## amorphous Si3N4 with 4.3 NH2 and 4.3 NH per nm², carrying the product of Mo(cht)(CO)3 → Mo(cht)(CO)2* + CO, reaction Mo(cht)(CO)2* + H2 → MoH(CO)2(cht·H)*, 1.16 nm² cell, gas at 10 Pa
transition-state theory on r2SCAN+rVV10 results
remark: not checked against measurements; a lower path may exist; its edge-sharing tetrahedra may be unusually reactive; one patch of a glass that a learned potential made; the product can fall back, so it assumes a further step that takes 1 s; the slab has a lower form
log10 of net reaction events per site per second at 150 °C, disregarding competing reactions: -16.7
log10 of net reaction events per site per second at 250 °C, disregarding competing reactions: -15.6
log10 of net reaction events per site per second at 350 °C, disregarding competing reactions: -14.8
log10 of net reaction events per site per second at 450 °C, disregarding competing reactions: -14.3

## gas-phase reaction HN(CH3)2 + SiF(OSiH3)3 → HF + Si(OSiH3)3(N(CH3)2), second reactant: a molecular model of a fluoride; surface modeled: silica
ωB97X-D3(BJ) results
length of the reacting H–N bond in the first reactant: 1.01 Å
Mayer bond order (MBO) of the reactive H–N bond in the first reactant: 0.98
length of the reacting Si–F bond in the second reactant: 1.58 Å
Mayer bond order of the reacting Si-F bond in the second reactant: 1.22
Hirshfeld charge of the reacting Si atom in the second reactant: 0.63 e

## bare monoclinic ZrO2(-111), surface O atom (bonded to 4 Zr; 2.1 Å below the surface's top heavy atom; one of 6 alike)
HSE06 ΔSCF on r2SCAN+rVV10 geometries results
remark: its lab check passed, but had no case like this
O 1s ionization potential (IP, relative to vacuum, aligned to one experimental line): 535.08 eV
O 1s binding energy shift relative to the substrate peak: -0.09 eV

## baddeleyite-type HfO2, vacancy-Mg pair (VO–MgHf), charge 0, on the O site with 3 Hf at 2.04 to 2.14 Å
r2SCAN meta-GGA results
O QTAIM charge (single atom, 3.0 Å from the defect centre, higher-valued of 2 site types there): -1.31 e
partial charge q from Bader analysis of one O atom 3.1 Å away from the defect center, the lower in signed value of 2 types there: -1.37 e
O QTAIM charge (single atom, 3.1 Å from the defect centre, higher-valued of 2 site types there): -1.31 e
partial charge q from Bader analysis of one O atom 3.2 Å away from the defect center, the lower in signed value of 2 types there: -1.38 e
O QTAIM charge (single atom, 3.2 Å from the defect centre, higher-valued of 2 site types there): -1.31 e
Bader charge on a single Hf atom at 3.3 Å from the defect centre: 2.60 e

## aqueous cleavage of the Si-Cl bond of Si(OSiH3)2(OH)-Cl (a cluster model of SiO2 with leftover Cl) by acid hydrolysis with H3O⁺, 3 further explicit waters, etchant at 1 mol/L, associative path
PBE0-D3(BJ)/SMD//B3LYP-D4 results
remark: this method missed its lab check; the change with temperature is unreliable; probably too high, as the hydronium must stay beside the bond
log10 of the per-bond transition state theory rate in s⁻¹ at 80 °C in 1 M etchant: 0.7
log10 of the per-bond transition state theory rate in s⁻¹ at 160 °C in 1 M etchant: 0.9

## scission of chemisorbed CH3NCH into adsorbed CH3NC and adsorbed H on CsCl-type RuSi(110) with Ru/Si termination
r2SCAN+rVV10//rev-vdW-DF2 results
remark: not checked against measurements
energy of reaction with all species adsorbed separately: 0.11 eV

## amorphous InGaZnO4 with a low mass density of 5.24 g cm⁻³, Ga atom (bonded to 4 O; 3.01 Å from the defect) at an O vacancy holding one H (charge +1; as H on metal; the missing O was bonded to 1 Ga and 2 Zn; nearest metals Ga at 1.9 Å, Zn at 2.1 Å, Zn at 2.2 Å, Zn at 3.0 Å and Ga at 3.0 Å)
LAK on r2SCAN geometries results
remark: such values missed their lab check; a learned potential made the glass; includes a lasting rearrangement of the glass; the sign means little, as η is near 1
quadrupole interaction constant C_Q of the ⁷¹Ga nucleus: 14.8 MHz

## gaseous TiHF3, name: trifluorohydridotitanium
binary-encounter-Bethe (BEB) theory on Hartree-Fock orbitals with an ωB97M-V threshold results
remark: not checked against measurements; Hartree-Fock's electronic state may differ from DFT's
Maxwellian EII rate coefficient at kT_e = 2 eV: 2.5e-17 m³/s
Maxwellian EII rate coefficient at kT_e = 3 eV: 3.2e-16 m³/s
Maxwellian EII rate coefficient at kT_e = 5 eV: 3.3e-15 m³/s
Maxwellian EII rate coefficient at kT_e = 10 eV: 2.5e-14 m³/s

## gaseous Mg(allyl), name: (allyl)magnesium
ωB97M-V//ωB97X-D3(BJ) results
remark: not checked against measurements
IP_vert: 6.71 eV
adiabatic ionization energy: 6.52 eV
electron affinity at the fixed neutral geometry: 0.91 eV
adiabatic electron affinity: 1.10 eV
anion VDE: 1.70 eV

## SiCl4 adsorbed on freestanding graphene, coverage 0.77 per nm², intact
r2SCAN+rVV10 results
surface preparation energy (distortion to the adsorption geometry): 0.00 eV
adsorbate preparation energy: 0.00 eV
interaction energy (E_int) of the distorted fragments, adsorbate and surface: -0.38 eV
adsorption energy contribution from nonlocal vdW correlation: -0.26 eV
ΔZPVE upon adsorption: 0.01 eV
highest adsorbate harmonic frequency: 614 cm-1

## Mo2RuB2 (space group Pnnm), r2SCAN structure, axes c < a < b
LAK + Boltzmann transport with a constant mean free path results
remark: not checked against measurements
transverse ordinary magnetoresistance Δρ/ρ0 (three-axis mean, B × mean free path = 100 T·nm): 3.9 %
transverse ordinary magnetoresistance Δρ/ρ0 (three-axis mean, B × mean free path = 1000 T·nm): 74 %
orbital Δρ/ρ (B ∥ I, three-axis average, Bℓ = 100 T nm): 2.2 %
orbital Δρ/ρ (B ∥ I, three-axis average, Bℓ = 1000 T nm): 30 %

## C2H2 on Rh(111)
rev-vdW-DF2 results
remark: this method missed its lab check on binding energies
adsorption Gibbs free energy ΔG_ads(T, p) at T = 200 °C and p = 10 Pa, harmonic approximation: -1.62 eV
adsorption Gibbs free energy ΔG_ads(T, p) at T = 300 °C and p = 10 Pa, harmonic approximation: -1.36 eV
adsorption Gibbs free energy ΔG_ads(T, p) at T = 400 °C and p = 10 Pa, harmonic approximation: -1.11 eV

## Gd:HfO2 in the antipolar Pbca phase, 12.5 cation% Gd, with compensating V_O on 3.12% of O sites, stress-free, one quasi-random Hf28Gd4O62 cell
DFT-LDA results
remark: not checked against measurements; 4f levels left out
calculated band-gap energy (counting any defect levels): 3.80 eV

## monoclinic (P21/c) HfO2 with uncompensated vacancies on 6.25% of the O sites, stress-free, Hf32O60 cell
r2SCAN meta-GGA results
remark: not checked against measurements
mean static relative permittivity at constant strain: 18.0
average high-frequency dielectric constant ε∞: 5.37
lowest principal static dielectric constant at constant strain: 14.5
intermediate principal clamped static permittivity ε^S: 18.8
largest principal low-frequency dielectric constant, clamped (fixed strain): 20.8

## Cu2O(100) with 5.6×10¹⁴ cm⁻² bridging OH (copper native oxide model), reaction [C5H7O2]* + HfCl4 → Cl* + [C5H7O2]HfCl3* at a full inhibitor layer of acetylacetone (enol) (bound by Hacac + OH* → C5H7O2* + H2O; 2.8 per nm²), 1.43 nm² cell
rev-vdW-DF2//r2SCAN+rVV10 results
remark: not checked against measurements; a product has no bond to the surface, and might desorb; other bonds change too
reaction energy from the separated reactants to the adsorbed products: -0.99 eV

## gas-phase reaction HF + Si(OCH3)(OSiH3)3 → Si(OH)(OSiH3)3 + CH3F, second reactant: a molecular model of a methoxy group; surface modeled: silica
CCSD(T)//ωB97X-D3(BJ) results
remark: not checked against measurements
ΔrH(298 K): 2.4 kJ/mol

## tetragonal La-Rh-In compound La2Rh2In (space group P4/mbm), r2SCAN structure
r2SCAN + Boltzmann transport with a constant mean free path results
remark: this method missed its lab check
normal Hall coefficient at 295 K (low field along a, negative for n-type conduction): -2.34 ×10⁻¹⁰ m³/C
low-field ordinary RH (295 K, H ∥ c): -7.24 ×10⁻¹⁰ m³/C
directional mean of the ordinary Hall coefficient for ωcτ ≪ 1 at 295 K (RH < 0 for electrons): -3.98 ×10⁻¹⁰ m³/C

## TiNCl adsorbed on N/Ti-terminated TiN(100)
rev-vdW-DF2 results
adsorbate net charge from Bader charge analysis: -0.54 e
work-function difference between the surface with and without the adsorbate, one adsorbate per 1.07 nm²: 0.89 eV
largest harmonic frequency of the adsorbed species: 757 cm-1

## HCl-adsorbed a-Al2O3 (7.2 HCl/nm², initially bare surface), 1.11 nm² cell
r2SCAN+rVV10 results
remark: a rebuilt layer, which a real surface needn't reach; from a provisional projection; one patch of a glass that a learned potential made
average O-Al back-bond ICOHP before surface modification (bonds that stay intact, surface O that receives 1 added H): -6.70 eV
back-bond strength as mean ICOHP after modification, intact O–Al bonds of surface O bonded to 1 added H: -5.41 eV

## amorphous In-Zn oxide (In:Zn = 1:1), O atom (bonded to 2 In and 2 Zn; 2.80 Å from the defect) at interstitial H (charge -1; as H on metal; nearest metals Zn at 1.7 Å, In at 1.8 Å, Zn at 2.5 Å, In at 2.8 Å and Zn at 3.3 Å)
HSE06 on r2SCAN geometries results
remark: such values missed their lab check; a learned potential made the glass; usually not the lowest form at this charge; the sign means little, as η is near 1
electric quadrupole coupling constant C_Q of the O-17 nucleus: -3.53 MHz

## CHC adsorbed on Si-terminated HfSi(210) (axes b < c < a)
rev-vdW-DF2 results
adsorbate net charge from Bader charge analysis: -2.00 e
work-function difference between the surface with and without the adsorbate, one adsorbate per 1.07 nm²: 0.00 eV
largest harmonic frequency of the adsorbed species: 2934 cm-1

## Si dangling bond (backed by three Si) with added F near the interface of SiO2 on Si(001) (model 3), 0.9 Å into the Si from interface 2
r2SCAN meta-GGA results
remark: one site in one model; the site was built around H, so may be tight; a lower structure may be missing; not checked against measurements
fluorine binding energy at εF = ε_VBM(Si), taking interstitial F at a depth of 8.1 Å in Si as the reference (positive when binding is favourable): 2.37 eV
BE vs. interstitial F at depth 8.1 Å in Si (EF at Si midgap, positive = bound): 2.75 eV
BE vs. interstitial F at depth 8.1 Å in Si (EF at Si CB edge, positive = bound): 2.84 eV

## the product complex of the gas-phase ligand exchange Ga(CH3)3 + BCl3 → Ga(CH3)2Cl + BCl2CH3, singlet
PBE0-D3(BJ)//ωB97X-D3(BJ) results
remark: not checked against measurements
H − H(separated reactants) at 298 K: -133.6 kJ/mol

## interstitial H at the coincidence interface of B20 CoSi(001) with Ti-terminated TiN(111), one solute atom per 1.15 nm², matched at 6:15 surface cells, rotated by 0°, TiN strained by 1.5% and -2.4%
r2SCAN meta-GGA results
remark: this method missed its lab check; an idealized interface, with no sites tried inside the TiN; the host has moments that may be an artifact; the interface was relaxed in a higher electronic state; the conductor would break within itself first
Rice-Wang ΔW_sep per solute, solute retained on the cleaved CoSi surface (< 0 embrittling): -0.22 eV
areal change in work of separation caused by the solute (negative if embrittling), solute on the CoSi fracture surface: -0.03 J m-2